DFT results

We ran DFT (r2SCAN) on monoclinic Mn$_3$Fe$_2$Se$_6$ (manganese iron selenide) (C2) and found that its volume is 25 Å³ per atom.
When cubic Ra$_2$CrVO$_6$ (radium chromium vanadium oxide) (Fm-3m) is calculated with r²SCAN+U, the formation energy is -2.6 eV per atom.
When orthorhombic Rb$_2$FeTiO$_4$ (rubidium iron titanium oxide) (Fddd) is calculated with r²SCAN+U, the volume is 20 Å³ per atom.
When Fe2AsSe3 (Pm) is calculated with DFT (r2SCAN), the volume is 16 Å³ per atom.
When CaGa2 (Imma) is calculated with DFT (r2SCAN), the magnetic moment is 0.0 μB per atom.
We ran DFT (r2SCAN) on CuZn3AlTe5 (C2221) and found that its volume is 28 Å³ per atom.
We ran r²SCAN+U on monoclinic Li$_2$CrO$_3$ (lithium chromium oxide) (C2/c) and found that its volume is 8 Å³ per atom.
We ran r²SCAN+D4 on monoclinic CuTe$_2$Cl (P2$_1$/c) and found that its density is 5.32 g/cm³ and its energy above competing phases is -46 meV/atom.
We ran DFT (r2SCAN) on AgCrSe2 (R3m) and found that its shear modulus is 26 GPa and its Young's modulus is 69 GPa.
When orthorhombic SnBrCl (Pnma) is calculated with DFT (PBE), the magnetic moment is 0.0 μB per atom.
We ran BEEF-vdW on monoclinic Ho$_5$Ni$_3$Be intermetallic (C2/m) (compare: elements) and found that its formation energy in BEEF-vdW is -0.329 eV per atom and its spread of the formation energy over BEEF-vdW's ensemble is 0.085 eV per atom.
We ran DFT (r2SCAN) on tetragonal Lu$_2$Co$_7$Pd$_5$ intermetallic (I4/mmm) and found that its formation energy is -0.4 eV per atom.
We ran r²SCAN+rVV10 on monoclinic Rb$_2$Tl$_8$S$_5$ (rubidium thallium sulfide) (C2/m) and found that its formation energy is -0.6 eV per atom.
We ran r²SCAN+rVV10 on triclinic NbXeIBr$_4$ (P-1) (spin polarization neglected) and found that its formation energy is -0.8 eV per atom.
When trigonal KVTe$_2$ (potassium vanadium telluride) (P-3m1) is calculated with DFT (PBE), the density is 4.77 g/cm³, the energy above competing phases is 21 meV/atom, the cohesive energy is 3.35 eV/atom and the states at Fermi level is 1.20 per eV per atom.
We ran DFT (r2SCAN) on Ta12Mo2Ni5 (F222) and found that its density is 14.64 g/cm³, its cohesive energy is 6.98 eV/atom and its states at Fermi level is 0.92 per eV per atom.